First-principles data

crystal  symmetry  system  functional  remark  result
CGeSiSn  P3m1  -  PBEsol  -  E_f 0.49 eV/atom
In3O6Sc  R-3  R-3 order with 50% unlike pairs  SevenNet-0 (machine-learned potential)  -  bulk elastic modulus 156 GPa
Pt2Se6Ta  C2/m  -  r²SCAN+D3(BJ)  -  density of electronic states g(E) within roughly 0.2 eV on either side of the Fermi level 0.457 states/eV per atom
WGeSi  Cm  -  r2SCAN  doubtful: it includes the strain energy of another functional's geometry  E_f -0.06 eV/atom